DFT results

With r2SCAN meta-GGA, we obtain for the (210) face of RbNbO3 (P4mm) an E_surf of 0.72 J/m².